Calculated properties

1. trigonal Br3 Cs1 Rb2 (P-3m1), in the CsRb2Cl3 lattice: HSE06 hybrid DFT computed band gap 5.77 eV
2. rhombohedral Cd2 S1 Se4 Zn3 (R3m), -4.5% equibiaxial strain in (11-20): HISS computed band gap 2.30 eV
3. trigonal Mg1 S2 Se1 Zn2 (P3m1), in the CdZn2S2Se lattice: HSE06 hybrid DFT computed band gap 2.67 eV
4. NaMgBO3 (P-1): DD-r²SCANH computed band gap 8.33 eV
5. triclinic Cd3 Mg2 O6 Zn1 (P1): HSE06 hybrid DFT computed band gap 2.24 eV
6. trigonal Hf1 Pt1 S4 (P-3m1), +2% equibiaxial strain in (0001): rVV10 computed band gap 0.63 eV
7. triclinic Ca1 La1 Nb1 O6 Zn1 (P1): RS-DDH computed band gap 5.27 eV
8. tetragonal N3 Y1 Zr2 (I4/mmm), (001)-plane biaxial strain: +1%, cell clamped out of plane: AM05 computed band gap 0.00 eV
9. trigonal Ac1 F2 I1 (P-3m1), uniaxial strain ∥ [1-100]: -1.6%: HSE06+D3(BJ) computed band gap 5.27 eV
10. rhombohedral Ge1 In4 O14 Si3 (R-3m): HSE06 hybrid DFT computed band gap 3.52 eV
11. monoclinic Cl1 H1 K2 O1 (P21/m), uniaxial ε_[001] = +2%, ε⊥ = 0: HSE06 hybrid DFT computed band gap 5.44 eV
12. rock-salt PbSe, strained +1.8% in shear between [001] and [110]: MN12-SX computed band gap 1.01 eV [lab value: unstrained PbSe (halite, Fm-3m): band gap 0.27 eV]